formula; space group; system; theory; result
Cd3ZnS2Te2; R3m; -1% biaxial strain in the (0001) plane; DFT (r2SCAN); volume 28.1 A^3/atom
lanthanum scandium zinc nitride (LaSc2ZnN); P4/mmm, #123; -; hybrid DFT (HSE06); lowest Γ-point phonon frequency excluding acoustic modes (imaginary reported as negative) 35.23 cm^-1
La2DyAg intermetallic; I4/mmm, #139; -; DFT-PBEsol; formation enthalpy -0.12 eV atom⁻¹
magnesium zinc sulfide (Mg4ZnS5); R-3m, #166; -; r2SCAN+D4; volume 17.1 A^3/atom